Computed values

gaseous PH2(CF3) by PBE0-D3(BJ) => P-H distance (centre to ligand) 1.417 Å, P-C distance (centre to ligand) 1.882 Å, intrinsic atomic orbital charge on the central P 0.16 e, Bader charge on the central P 1.55 e
bare α-Al2O3(0001), C atom (bonded to O and 2 C, and to O of the surface) of intact adsorbed hexafluoroacetylacetone (enol), coverage 0.73 per nm² by r2SCAN ΔSCF on r2SCAN+rVV10 geometries (remark: not checked against measurements; at best metastable, as a reacted form is lower; a bond of the surface opens) => core-level C 1s binding-energy shift (relative to C bonded to O and 2 C in gaseous Hhfac, 1.23, 1.43 and 1.54 Å from its heavy neighbours) -0.15 eV, initial-state part of the C 1s shift (relative to C bonded to O and 2 C in gaseous Hhfac, 1.23, 1.43 and 1.54 Å from its heavy neighbours) 0.85 eV, final-state (screening) part of the C 1s shift (relative to C bonded to O and 2 C in gaseous Hhfac, 1.23, 1.43 and 1.54 Å from its heavy neighbours) -1.00 eV
Ti(CH₃)Cl₂* → TiCl₂* + CH₃* on Al-terminated Al₃Ti(110) by optB88-vdW//rev-vdW-DF2 (remark: the same calculation in rev-vdW-DF2 missed its lab check) => activation barrier from the adsorbed reactant 0.52 eV
unsupported (001) nanosheet comprising 6 cationic layers of m-HfO₂ (P21/c), under +3% biaxial strain, clean surfaces by r2SCAN+rVV10 (remark: not checked against measurements) => surface energy (mean of both faces, relative to the equally strained crystal) 2.05 J/m², energy relative to the bulk monoclinic (P21/c) phase without strain 680.4 meV per cation, energy of the equally strained crystal that it was cut from relative to the bulk monoclinic (P21/c) phase without strain 83.9 meV per cation, magnitude of the difference between its faces' vacuum levels 0.00 eV
gadolinium-doped wurtzite Ga₀.₇₅Sc₀.₂₅N (2.08% of cation sites), relaxed lattice parameters and positions (zero stress), one Ga₃₅Sc₁₂GdN₄₈ SQS, no configurational averaging by HSE06 on r2SCAN+rVV10 geometries (remark: this method missed its lab check; 4f levels left out) => calculated band gap (counting any defect levels) 3.61 eV
*CH₃OH → *CH₂OH + *H on CH₂CHCH₂*-precovered Rh(111), 3.0 CH₂CHCH₂* nm⁻², 1.01 nm² of surface per periodic cell by RPBE//rev-vdW-DF2 (remark: any barrier to entering the layer is left out) => energy of the transition state relative to the gas-phase reactant 1.30 eV
clean (0001) surface of ruthenium, (1,3-cyclohexadiene)(p-cymene)ruthenium adsorbed, 1.01 nm² slab cell, gas phase at 10 Pa by transition-state theory on optB88-vdW//r2SCAN+rVV10 (remark: not checked against measurements; crowded by its periodic images; the adsorbed molecule has a nearly broken bond) => log10 of the equilibrium fractional coverage by the intact molecule, ignoring reactions (250 °C) 0.0
gas-phase reaction MoOCl4 + Si(OH)(OSiH3)3 → MoO(OSi(OSiH3)3)Cl3 + HCl, second reactant: a molecular model of a lone silanol; surface modeled: silica by ωB97X-D3(BJ) => activation entropy at 298 K and 1 bar (from separated reactants, singlet path) -213.6 J/(mol K), zero-point contribution to the activation enthalpy (from separated reactants, singlet path) -7.3 kJ/mol